{"compound": "BiSiS3", "space_group": "P21/c", "method": "a fit to the RPA's screening (on r²SCAN's bands)", "range-separation parameter of the model dielectric function [Å⁻¹]": 1.24}